ordered Mo0.5W0.5Te2 (C2/m) (+2.4% uniaxial strain along [010]) was studied in DFT (LDA), where its calculated VBM–CBM gap equals 0.70 eV.

thallium bismuth selenide (R-3m) was studied in DFT-r2SCAN, where its calculated VBM–CBM gap equals 0.46 eV.